Computed values

formula; case; theory; remark; result
decomposition of adsorbed CH₃OH to adsorbed CH₃ and adsorbed OH on Ir(211) with 12.8 preadsorbed F atoms per nm²; A = 1.09 nm²; harmonic transition-state theory on rev-vdW-DF2; "this method missed its lab check on clean surfaces' barriers; the layer rearranges into a higher form than its reference, and a lower one may exist; the barrier may be far too high, as the path may not begin at the reactant's lowest pose"; log10 of the reverse reaction rate per site in s⁻¹ at unit coverages and 300 °C 4.9
sublimation 1/2 Al2(C5H10N)2(Me)4(s) → AlC7H16N(g) (C5H10N has SMILES [NH-]C1CCCC1); molecular lattice, space group P41212, primitive-cell Z = 4; r²SCAN+rVV10//rev-vdW-DF2; the same calculation in rev-vdW-DF2 missed its lab check on differences between like compounds; "electronic sublimation energy (no vibrational corrections) 191.4 kJ/mol; enthalpy of sublimation at 298 K 185.2 kJ/mol"